Simulation summary

According to HSE06 on r2SCAN+rVV10 geometries, a free-standing (110) film of 6 cation layers cut from tetragonal (P42/nmc) Hf0.5Zr0.5O2 (indexed on a 3.6 × 3.6 × 5.2 Å cell, Hf and Zr in alternate planes, with 3 H2O taken up on each face per 26 Å² cell) (remark: the same calculation in r2SCAN+rVV10 missed its lab check; the bare film is only metastable) has an energy change from the bare film (per H2O taken up, negative if favorable) of -1.198 eV.